Computed values

## hexagonal ScHf3 (P6_3/mmc)
r2SCAN results
remark: the crystal is unstable
energy released on reaction with solid magnesium: 0.14 eV per Mg atom